When a homoepitaxial Ir adatom on Ir(100) is calculated with r2SCAN+rVV10, the distance to the nearest Ir atom (at the easiest hop's saddle) is 2.34 Å, the height above the clean surface's outermost atom (at the easiest hop's saddle) is 1.84 Å, the Bader charge (at the easiest hop's saddle) is -0.08 e and the magnitude of its Hirshfeld spin moment (at the easiest hop's saddle) is 0.59 μB.